First-principles data

tetragonal Al2Pd5U (space group I4/mmm, no. 139), +2.25% biaxial strain parallel to (110)
functional: DFT (PBEsol)
calculated E_gap: 0.00 eV